Calculated properties

Q: What does RPBE give for O segregant at the Σ11 (332)[1-10] STGB in fcc Cu (Γ = 1/1.20 atoms/nm²) (remark: only its sign in r2SCAN was checked against measurements)?
A: The Rice-Wang ΔW_sep per solute, no solute migration to a better surface site after cleavage (< 0 embrittling) is -0.96 eV.

Task: estimate the r²SCAN result for Ge at the Σ13 symmetric tilt grain boundary of bcc Mo with boundary plane (431) and tilt axis [-111] (Γ = 1/1.01 atoms/nm²) (remark: only its sign was checked against measurements).
Answer: change in ideal work of separation per segregant atom, Rice-Wang thermodynamic model, segregant at its most favourable site on either fracture surface (negative if embrittling) -1.36 eV and segregation-induced change in ideal work of fracture per unit area, solute at its most stable site on either fracture surface -0.22 J m-2

Q: What does PBEsol give for Cr at the (10-12)[1-210] symmetric tilt grain boundary of hcp Ru (Γ = 1/0.69 atoms/nm²) (remark: only its sign in r2SCAN was checked against measurements)?
A: The change in ideal work of separation per segregant atom, Rice-Wang thermodynamic model, segregant at its most favourable site on either fracture surface (negative if embrittling) is 0.77 eV.